DFT results

Compound & Space group & Method & D(E) averaged from about 0.2 eV below to about 0.2 eV above E_F [states/eV per atom] \\
\hline
Sr2IrGa2 & C2/m & HISS & 0.490 \\